First-principles data

HSE06 on r2SCAN geometries predicts that an O atom (bonded to 3 In; 3.23 Å from the defect) at an O vacancy with one H 2.6 Å away (charge -1; as H on metal; the missing O was bonded to 4 In; the metals nearest to the vacant site are In at 1.8 Å, In at 2.1 Å, In at 2.3 Å, In at 3.0 Å and In at 3.9 Å) in amorphous In2O3 (remark: such values missed their lab check; a learned potential made the glass; it may ionize in a larger cell; metals trap two of the electrons, and in HSE06 such forms are almost never as stable as charge +1) has a NQCC C_Q for ¹⁷O of 4.20 MHz.